Calculated properties

## CoScO3 (space group R3c)
r2SCAN results
density: 5.16 g cm⁻³
energy relative to competing phases: 89 meV atom⁻¹
E_coh per atom: 5.96 eV per atom

## AlCLu (space group Cmcm)
phonons alone in r2SCAN, at 300 K results
electronic mean free path ℓ at room temperature: 23.3 nm

## In2TiF6 (space group P63mc)
r2SCAN results
density: 4.18 g cm⁻³
energy relative to competing phases: 25 meV atom⁻¹
E_coh per atom: 4.51 eV per atom

## KPSe₅Ti (space group C2/m)
an independent-particle absorption spectrum (r2SCAN+rVV10, shifted to HSE06's gap) results
ε∞ (IPA): 7.05
long-wavelength birefringence in the independent-particle approximation: 0.326
static refractive index in the independent-particle approximation: 2.66
polarization-dependent absorption edge shift: 0.18 eV
calculated optical absorption edge minus bandgap: 0.14 eV

## PrRhSn (space group P-62m)
r2SCAN+rVV10 results
net transport spin polarization along the majority-spin direction: 0.0 %
root mean square Fermi velocity: 2.99 10⁵ m/s
minimum plasma frequency over all directions: 2.63 eV
ρλ product: 20.2 10⁻¹⁶ Ω m²
ρλ along the best axis: 15.0 10⁻¹⁶ Ω m²
ρλ along the worst axis: 24.5 10⁻¹⁶ Ω m²

## RhSn (space group P213)
r2SCAN with spin-orbit coupling results
r2SCAN mean spin splitting at EF: 22 meV

## SrInGaO4 (space group I-4)
r2SCAN results
average electron effective mass: 0.38 m0

## Li₂Rb₃Te₇Zn₂ (space group C2/m)
r2SCAN+rVV10 results
volume per atom: 31.9 A^3/atom

## C₂NbPb₂Ti₃ (space group P3m1)
r2SCAN results
magnetic moment: 0.00 μ_B/atom

## CaClF₃Pb (space group P4/nmm)
r2SCAN results
electronic part of the relative permittivity at the r²SCAN level: 3.38

## LuO₄P (space group Cmcm)
r2SCAN results
density: 6.45 g cm⁻³
E_coh per atom: 6.40 eV per atom
measured: LuO4P (I41/amd): density = 6.5 g/cm³ (single crystal, Ce-activated)

## Cu₂LaNaSb₂ (space group P-6m2)
r2SCAN results
volume per atom: 25.0 A^3/atom